Simulation summary

strontium palladium antimonide Sr3Pd4Sb4 in Pmmm by r²SCAN+rVV10 => R at λ = 450 nm 39 %, R at λ = 550 nm 37 %, R at λ = 633 nm 38 %, R at λ = 650 nm 38 %
CuGaMg3PdY3 in P-6 by r²SCAN => mean Y Bader volume 17.8 Å^3, mean Mg Bader volume 8.8 Å^3, mean Pd Bader volume 38.3 Å^3, mean Cu Bader volume 40.5 Å^3, mean Ga Bader volume 38.5 Å^3
C12H17NO3S in P-1 by r²SCAN+rVV10 => elastic stiffness constant C11 31.8 GPa, elastic stiffness constant C12 6.5 GPa, elastic stiffness constant C13 6.9 GPa, elastic stiffness constant C22 23.4 GPa, elastic stiffness constant C23 9.0 GPa, elastic stiffness constant C33 17.9 GPa
C24H46Cl2P2Pd in P-1 by r²SCAN+rVV10 => electron effective mass m* 31.00 m0